First-principles data

1. InP (F-43m) with Ti replacing 3.12% of the In atoms (6.1×10²⁰ cm⁻³), periodic array of neutral dopants, at the undoped r2SCAN+rVV10 lattice, site symmetry -42m, no spin-orbit coupling: TASK on r2SCAN geometries (remark: not checked against measurements; another form is close in energy, and other methods may prefer it) theoretical mean energy of the lowest majority-spin Ti d gap level relative to the VBM 0.82 eV, theoretical bottom of the lowest majority-spin Ti d level in the gap (above the valence band edge) 0.80 eV, theoretical upper edge of the lowest majority-spin Ti d impurity band in the gap above the valence band edge 0.87 eV, filling of the lowest majority-spin Ti d level in the gap 100 %, share on Ti of the lowest majority-spin Ti d level in the gap 78 %